We ran r²SCAN ΔSCF on r²SCAN+rVV10 geometries on a surface O atom (bonded to H and 2 La, and to Ti of the adsorbate; 0.1 Å above the adsorbate-free surface's top heavy atom) beside the adsorbed product of the step O-H* + Ti(NMe2)4 → O-Ti(NMe2)3* + HNMe2 on (0001) face of hexagonal-phase La$_{2}$O$_{3}$ after hydroxylation, with OH at an areal density of 10.0 nm⁻² (coverage 0.83 × 10¹⁴ cm⁻²) (remark: its lab check passed, but had no case like this; one of several forms of this termination; the surface is metastable, as it has a lower form; the substrate's O line converged slowly; the product may have lower forms; a little less sure, as it converged slowly) and found that its O 1s chemical shift referenced to the substrate's own O 1s line is 2.47 eV and its final-state term of ΔE$_{B}$(O 1s) relative to the substrate peak is 1.14 eV.
When 2H-phase WS$_{2}$ (P63/mmc) with 6.25% substitution of I for S (dopant density 2.3×10²¹ cm⁻³) (bulk layered structure, periodically repeated neutral impurities, r2SCAN+rVV10 lattice of the pure host, spin-orbit coupling not included) is calculated with LAK on r²SCAN+rVV10 geometries (remark: not checked against measurements), the energy of the conduction-band valley on the K→H line at 0.25 of its length relative to the CB minimum, undoped host is 0.162 eV and the doping-induced change in the energy of the conduction valley at 0.25 of the way along K→H relative to the CBM is 0.304 eV.
When a wurtzite Al$_{0.67}$Sc$_{0.33}$N(0001) film sandwiched between two Mo(110) electrodes under short-circuit boundary conditions (8 cation planes thick, ordered alloy with zigzag chains of the rarer cation, at +2% biaxial strain, bcc Mo strained to fit the film, abrupt single-domain model) is calculated with TASK on r²SCAN+rVV10 geometries (remark: the same calculation in r2SCAN+rVV10 missed its lab check; the electrode is strained by up to 5.7%; includes any change in the interface's bonding), the Δφ$_{Bn}$ on switching P from pointing toward the electrode to pointing away from it is -0.28 eV.
We ran harmonic transition-state theory on rev-vdW-DF2 on the reaction Co(tmeda)Cl2* → Co(CH3N(CH3)CH2CHN(CH3)CH3)Cl2* + H* on Si-terminated CoSi2(111) precovered with 6.1 Co per nm² (1.49 nm² cell, tmeda: tetramethylethylenediamine) (remark: this method missed its lab check on clean surfaces' barriers; an adsorbed state may be short-lived; the barrier may be too high, as the path starts above the reactants' lowest state; may be too fast, as any rise to the separated fragments isn't counted) and found that its log₁₀ of the forward rate constant k$_{f}$ (s⁻¹) at 200 °C is -0.3, its log₁₀ of the forward rate constant k$_{f}$ (s⁻¹) at 300 °C is 1.8 and its log₁₀ of the forward rate constant k$_{f}$ (s⁻¹) at 400 °C is 3.3.